Calculated properties

We ran r2SCAN+rVV10 on InAsSe [P-1] and found that its B_0 is 32 GPa.